hybrid DFT (HSE06) gives the (100) surface of Cs2PbCl2At2 (space group I4/mmm) (slab thickness = 8.5 Å) an ionization potential of 5.5 eV.

hybrid DFT (HSE06) predicts that the (100) surface of FePd2Ni5 (space group I4/mmm) (slab thickness = 5.5 Å) has a calculated band gap of 0.0 eV.

DFT (LDA) predicts that the (11-20) surface of GaAl3P3As (space group P3m1) (slab thickness = 5.8 Å) has an electron affinity of 4.7 eV.

r2SCAN+D3(BJ)-ATM predicts that the point defect Sn_In (site 3 of 4) in In4AlP4As (space group Imm2) (1/12 substitution) has a substitution energy of 1.6 eV.

hybrid DFT (HSE06) predicts that Sn2S3Se (space group C2) has a calculated widest gap near the Fermi level of 2.745 eV and a calculated gap between filled and empty levels of 2.745 eV.

DFT-PBEsol predicts that the (11-20) surface of CrTiHfN3 (space group P3m1) (slab thickness = 4.6 Å) (remark: not the ground state; doubtful) has a surface energy of 2.9 J/m².

DFT-PBEsol gives the (11-20) surface of MgHg3SeTe3 (space group R3m) (slab thickness = 11.3 Å) an electron affinity of 4.5 eV.

DFT (LDA) gives the point defect Sb_P in BaIrP (space group P213) (1/16 substitution) (remark: doubtful: it includes the strain energy of another functional's geometry) a substitution energy of 1.4 eV.